Q: What does WC give for a (110) thin film of Hf-In compound Hf5In3 (film thickness ~11 Å, {100}-oriented with respect to the parent cubic axes, Ga in place of the outermost In)?
A: The electron work function is 3.48 eV.

Q: What does DFT-LDA give for the (100) surface of AgIBr2 [C2/m] (14.7 Å film)?
A: The conduction band minimum below the vacuum level is 5.52 eV.

Task: estimate the mBEEF result for Si substituting for Ge in Ba4GeP [Fddd] (1 in 4) (remark: doubtful: it includes the strain energy of another functional's geometry).
Answer: substitutional energy 0.40 eV

Q: What does GGA-PBEsol give for a (001)-oriented surface of Ca-Mg-Au-Al compound CaMgAuAl [C2/m] (15.1 Å thick film)?
A: The DOS near EF (about ±0.2 eV) is 0.476 states/eV per atom.

Task: estimate the WC result for a neutral In vacancy (site 1 of 6) in In6NP3As2 [Cm] (36-atom cell, from the pure elements) (remark: doubtful: it includes the strain energy of another functional's geometry).
Answer: defect formation enthalpy ΔHf 2.36 eV

Q: What does r²SCAN give for a (10-10)-oriented surface of C14 Fe2Hf (4.2 Å thick film)?
A: The mean nearest-neighbour (NN) spacing is 2.534 Å, the slab thickness d between the centres of the outermost atoms is 2.904 Å and the minimum nearest-neighbour distance is 2.387 Å.

Q: What does r²SCAN give for a (11-20)-oriented surface of SnGe4Se4Te [R3m] (6.0 Å thick film)?
A: The conduction band minimum below the vacuum level is 4.26 eV.

Task: estimate the GGA-PBEsol result for the point defect Cu_Mo in AlB2-type MoB2 (doped with 25% copper).
Answer: DOS near EF (about ±0.4 eV) 0.420 states/eV per atom

Q: What does PBEsol+DMFT give for the neutral point defect Ar_i in HgCrF6 (mercury chromium fluoride) [R-3] (simulation box of 32 atoms)?
A: The highest long-lived on-site d-electron moment in the paramagnetic (PM) phase is 2.866 Bohr magnetons and the max. d-shell μ_inst is 3.011 Bohr magnetons.

Q: What does r²SCAN+D3(BJ)-ATM give for the point defect As_Te (site 2 of 2) in Ga8Te2Se5S [P1] (1 of 4 replaced) (remark: doubtful: it includes the strain energy of another functional's geometry)?
A: The substitutional energy is 0.76 eV.

Q: What does PET-OMAD-S (machine-learned potential) give for the neutral point defect Va_Ag (site 2 of 2) in Ag3CuI4 (silver copper iodide) [I-42m] (32 atoms per supercell, pure elements as reference)?
A: The defect formation enthalpy ΔHf is -0.01 eV.

Task: estimate the r²SCAN result for the neutral point defect Va_N (site 1 of 2) in Al5N4P [I-4m2] (50 atoms per supercell, pure elements as reference).
Answer: defect formation enthalpy ΔHf 5.37 eV